r2SCAN shifted to the HSE06 gap gives NaZrO(PO4) [C2/c] a refractive index at 589 nm (perpendicular to the bc plane) of 1.69, a refractive index at 589 nm (along b) of 1.72 and a refractive index at 589 nm (along c) of 1.86.
r2SCAN gives Gd3Ga5O12 [Ia-3d] a Curie Weiss temperature of -3.3 K. As measured, it has a Curie-Weiss temperature of -2.3 K (garnet, single crystal, 5 to 20 K, magnetic susceptibility).
r2SCAN predicts that intermetallic LaCu6In6 [Immm] has an interband ε2 (0.5 eV) of 62, an interband ε2 (0.75 eV) of 44, an interband ε2 (1 eV) of 36, an interband ε2 (1.25 eV) of 32, an interband ε2 (1.5 eV) of 31 and an interband ε2 (2 eV) of 30.
r2SCAN gives Ba2CuGa5 [Cmcm] a resistivity times mean free path along worst axis of 65.5 ×10⁻¹⁶ Ω m².